| Formula | Space group | Functional | Mean atomic volume [A^3/atom] |
|---|---|---|---|
| Ag$_6$SnSb | #187 | r²SCAN-L | 19.6 |
| Al5P3AsSb | R3m | hybrid DFT (HSE06) | 22.6 |
| SrLaAgIn | #216 | SevenNet-l3i5 (machine-learned potential) | 31.1 |
| HfSi$_6$C$_7$ | #44 | DFT (r2SCAN) | 11.0 |
| BaZn2Si2 | I4/mmm | BEEF-vdW | 21.0 |
| Hf$_2$MoSi$_2$ | #127 | OFR2 | 16.4 |
| Zn$_2$Ge$_2$Sb$_3$As | #5 | MACE-MPA-0 (machine-learned potential) | 27.8 |
| AgRa2ReS5O | I4mm | DFT-PBEsol | 22.1 |